Calculated properties

Mo in Im-3m, #229, substitutional Pt on the Mo site at the 1/2⟨111⟩ 71° mixed dislocation, Burgers vector 1/2⟨111⟩, line along ⟨111⟩, glide plane (110), one defect per 8.1 Å of line by DFT (PBEsol) -> distance from Pt to its nearest atom (at the core) 2.61 Å, Löwdin charge of Pt (at the core) 0.29 e, distance of its best site from the core's centre 2.1 Å, excess Voronoi volume of its best site in the clean core 11.9 %